| formula | space group | method | lowest optical phonon at the zone centre (negative if imaginary) [cm⁻¹] |
|---|---|---|---|
| GaN4 | C2/m | PET-OMat-S (machine-learned potential) | 174.6 |